Computed values

When 2H delafossite AgCoO2 is calculated with r2SCAN meta-GGA, the lattice thermal conductivity in its best direction at 300 K by the Boltzmann equation in r2SCAN is 93.09 W/(m K) and the rise in the lattice thermal conductivity in r2SCAN at 300 K with one isotope of each element is 1.6 %. When Al2O5Si [I41/amd] is calculated with r2SCAN meta-GGA, the lattice thermal conductivity in its best direction at 300 K by the Boltzmann equation in r2SCAN is 23.87 W/(m K). When Cd2HgSSe2 [Cmc21] is calculated with r²SCAN+rVV10, the lattice thermal conductivity in its best direction at 300 K by the Boltzmann equation in r2SCAN is 1.07 W/(m K). We ran r²SCAN+rVV10 on Sc4In2O9 [P-3c1] and found that its lattice thermal conductivity in its best direction at 300 K by the Boltzmann equation in r2SCAN is 10.70 W/(m K). When AsBeGeP [Cc] is calculated with r2SCAN meta-GGA, the lattice thermal conductivity in its best direction at 300 K by the Boltzmann equation in r2SCAN is 50.49 W/(m K). We ran r²SCAN+rVV10 on MgZn2P2 [P-3m1] and found that its lattice thermal conductivity in its best direction at 300 K by the Boltzmann equation in r2SCAN is 4.34 W/(m K). When Ga4O8Sn [C2/m] is calculated with r2SCAN meta-GGA, the lattice thermal conductivity in its best direction at 300 K by the Boltzmann equation in r2SCAN is 20.33 W/(m K) and the rise in the lattice thermal conductivity in r2SCAN at 300 K with one isotope of each element is 1.42 %. When Be2MgSe3 [Cc] is calculated with r2SCAN meta-GGA, the lattice thermal conductivity in its best direction at 300 K by the Boltzmann equation in r2SCAN is 20.01 W/(m K). We ran r²SCAN+rVV10 on CuGaHg2S4 [I-4] and found that its lattice thermal conductivity in its best direction at 300 K by the Boltzmann equation in r2SCAN is 0.92 W/(m K). We ran r²SCAN+rVV10 on Ra2ZrS4 [I4/mmm] and found that its lattice thermal conductivity in its best direction at 300 K by the Boltzmann equation in r2SCAN is 2.32 W/(m K). We ran r2SCAN meta-GGA on Ag2BGaS4 [I-4] and found that its lattice thermal conductivity in its best direction at 300 K by the Boltzmann equation in r2SCAN is 0.99 W/(m K), its mean lattice thermal conductivity with one isotope of each element at 300 K by the Boltzmann equation in r2SCAN is 0.92 W/(m K), its share of the heat-carrying phonons' scattering that is by four-phonon collisions at 300 K by the Boltzmann equation in r2SCAN is 28.6 %, its free path beyond which half of the heat is carried at 300 K by the Boltzmann equation in r2SCAN is 6.3 nm, its lattice thermal conductivity along a at 300 K by the Boltzmann equation in r2SCAN is 0.99 W/(m K) and its lattice thermal conductivity along b at 300 K by the Boltzmann equation in r2SCAN is 0.99 W/(m K). We ran r2SCAN meta-GGA on PbSb2O6-type CaO6Sb2 and found that its lattice thermal conductivity in its best direction at 300 K by the Boltzmann equation in r2SCAN is 16.06 W/(m K).